Within HSE06, a neutral C vacancy in Sc4CNSe2 (P2/m) (32-atom cell) is found to have a DOS within ~0.4 eV of EF of 0.277 states/eV per atom. A neutral Ir-on-V antisite in VIr2Co (P4/mmm) (32-atom cell) was studied in PBEsol, where its DOS within ~0.4 eV of EF equals 0.835 states/eV per atom. Within r2SCAN, the N_i^× defect in Pt2GeSi (P2_1/m) (32-site supercell) is found to have a DOS within ~0.4 eV of EF of 0.239 states/eV per atom. Within HSE06, the V_Ga^× defect (14-fold site) in Lu5Ga3O (Fmmm) (36-site supercell) is found to have a DOS within ~0.4 eV of EF of 0.470 states/eV per atom. Within r2SCAN, the V_Sr^× defect in Sr3MgP (Pm-3m) (40-site supercell) is found to have a DOS within ~0.4 eV of EF of 0.796 states/eV per atom. Within SCAN+rVV10, Nb4TeS5 (Cm) is found to have a DOS within ~0.4 eV of EF of 0.506 states/eV per atom. The Pb_Co defect in C15 TiCo2 (1/16 substitution) was studied in r2SCAN (remark: doubtful: the cells may be in different spin or electronic states, so their differences needn't come from the stated change), where its DOS within ~0.4 eV of EF equals 1.072 states/eV per atom. The V_Ti^× defect (site 2 of 2) in HfTi2N3 (P-1) (24-site supercell) was studied in HSE06, where its DOS within ~0.4 eV of EF equals 0.270 states/eV per atom. Y2IrNiZn (Imm2) was studied in PBEsol, where its DOS within ~0.4 eV of EF equals 0.635 states/eV per atom. Within r2SCAN, the V_Zn^× defect (8-fold site) in SrMg6Zn4 (P-6m2) (33-site supercell) is found to have a DOS within ~0.4 eV of EF of 0.382 states/eV per atom. Li substituting for Au in ZrAu (P4/mmm) (1 in 16) was studied in HISS (remark: doubtful: it relaxed to a cell whose proportions differ from the given one's by over 8%), where its DOS within ~0.4 eV of EF equals 0.819 states/eV per atom. Within PBEsol, Sc3RuCoAl4 (P-6) is found to have a DOS within ~0.4 eV of EF of 0.588 states/eV per atom. Within PBEsol, I substituting for Te in Y5Ni2Te (Fmmm) (1 in 4) is found to have a DOS within ~0.4 eV of EF of 1.022 states/eV per atom. Nb2MoVS8 (P-6m2) was studied in LDA (VWN), where its DOS within ~0.4 eV of EF equals 0.542 states/eV per atom, its spin polarization ratio near the Fermi energy equals -3.09 % and its largest atomic spin magnetic moment equals 0.555 μB. The Fe_B^× defect (site 1 of 3) in HfFeB4 (Cmmm) (24-site supercell) was studied in r2SCAN, where its DOS within ~0.4 eV of EF equals 0.392 states/eV per atom. Within r2SCAN-L, the Ba_Cs defect in CsVS3 (P-1) (25% Ba substitution) is found to have a DOS within ~0.4 eV of EF of 0.300 states/eV per atom, a spin polarization ratio near the Fermi energy of 5.61 %, a net magnetic moment of the simulation cell (spin only) of 2.999 μB and a largest atomic spin magnetic moment of 0.949 μB. Within PBEsol, Nb10MoW (C2/m) is found to have a DOS within ~0.4 eV of EF of 1.184 states/eV per atom, a G_Hill of 35.89 GPa, a VRH-averaged elastic modulus E of 101.6 GPa, a max. Γ phonon freq. (computed cell) of 235.1 cm^-1, a ΔH_mix relative to Nb5Mo (P-3m1) and Nb5W (P-3m1) of -0.336 meV atom⁻¹ and a Poisson's ratio (Hill) of 0.415. Hf2NbAg (P4/mmm) was studied in MVS, where its DOS within ~0.4 eV of EF equals 0.962 states/eV per atom. Within PBEsol, the Pd_In defect in alpha′-Ag3In (1/8 substitution) is found to have a DOS within ~0.4 eV of EF of 0.292 states/eV per atom. A neutral Ga vacancy in Ba3AuGa (Fmmm) (30-atom cell) was studied in PBEsol, where its DOS within ~0.4 eV of EF equals 0.888 states/eV per atom. Within MS-B86bl, Ga substituting for Pt (next to 6 Te) in Pt2Te3 (R-3m) (25% Ga) is found to have a DOS within ~0.4 eV of EF of 0.434 states/eV per atom. The Ni_Pd defect in Y3PdAg2 (P4/mmm) (1/4 substitution) was studied in r2SCAN, where its DOS within ~0.4 eV of EF equals 0.693 states/eV per atom. The V_Sn^× defect in Mn2AgSnSe4 (I-42m) (32-site supercell) was studied in SOGGA11, where its DOS within ~0.4 eV of EF equals 0.106 states/eV per atom, its net magnetic moment of the simulation cell (spin only) equals 0.000 μB and its largest atomic spin magnetic moment equals 4.024 μB. Within LDA, the Ir_Co defect (site 3 of 5) in RuCo (P3m1) (20% Ir substitution) is found to have a DOS within ~0.4 eV of EF of 1.172 states/eV per atom, a spin polarization ratio near the Fermi energy of -4.98 %, a net magnetic moment of the simulation cell (spin only) of 4.43 μB and a largest atomic spin magnetic moment of 1.355 μB.